BN in F-43m, C on B's site next to interstitial H, charge -1, spin 1/2, about Cs symmetry, nucleus: H with 1 C at 1.03 Å, part of the defect, 1.03 Å from the atom with the most spin / PBEsol on HSE06 geometries (remark: this charge is never the stable one) / isotropic ¹H hyperfine coupling a 10.0 MHz / axial ¹H hyperfine coupling b (A∥ = a + 2b) 16.2 MHz / net spin on the atom (in its Voronoi cell) 0.017 electrons
zircon-type HfSiO$_4$, interstitial H atom next to substitutional Al on the Si site ($\mathrm{H_{i}}$–$\mathrm{Al_{Si}}$), charge +1, spin 1/2, about C1 symmetry, nucleus: H with 1 O at 0.98 Å and 1 Hf at 2.51 Å, part of the defect, 2.52 Å from the atom with the most spin / HSE / isotropic ¹H hyperfine coupling a 0.47 MHz / axial ¹H hyperfine coupling b (A∥ = a + 2b) 3.78 MHz / net spin on the atom (in its Voronoi cell) 0.000 electrons
hexagonal La$_2$O$_3$, interstitial H atom next to substitutional N on the O site ($\mathrm{H_{i}}$–$\mathrm{N_{O}}$), charge +1, spin 1/2, on the O site with 6 La at a mean 2.73 Å, about C1 symmetry, nucleus: H with 1 N at 1.03 Å and 3 La at 2.47 to 2.52 Å, part of the defect, 1.03 Å from the atom with the most spin / r2SCAN on HSE06 geometries (remark: this charge is never the stable one) / isotropic ¹H hyperfine coupling a -47.1 MHz / axial ¹H hyperfine coupling b (A∥ = a + 2b) 25.1 MHz / net spin on the atom (in its Voronoi cell) 0.051 electrons